With DFT (LDA), we obtain for Na2Pb2Cl3I3 (P-4m2, #115) (0.5 GPa) an average volume per atom of 38 Å³ per atom.

With PET-OMat-S (machine-learned potential), we obtain for ordered AlAs0.2Sb0.8 (R3m, #160) ((0001) biaxial strain, ε = -2%) an energy relative to the unstrained structure of 8.513 meV atom⁻¹ and a mean in-plane stress σ∥ (positive = tensile) of -2.430 GPa.

With PET-OMat-S (machine-learned potential), we obtain for MoAl2 (P4/mmm, #123) ((001) biaxial strain, ε = -1.5%) an energy relative to the unstrained structure of 4.145 meV atom⁻¹ and a mean in-plane stress σ∥ (positive = tensile) of -2.155 GPa.

Calculations on In (Fm-3m) with DFT (LDA) yield a density of states within about 0.2 eV of the Fermi energy of 0.435 states/eV per atom, an average Fermi velocity of 14.90 10⁵ m/s, an elastic stiffness c11 of 46.86 GPa, an elastic stiffness c12 of 48.90 GPa and an elastic stiffness c44 of 9.51 GPa.